Computed values

Crystal, Theory, Remark, Formation energy with CH4(g) and H2(g) as reference states [eV]
cyclo[C(CH2)CCCCHCH] adsorbed on Ru(10-15), r²SCAN+rVV10//rev-vdW-DF2, the same calculation in rev-vdW-DF2 missed its lab check, 7.30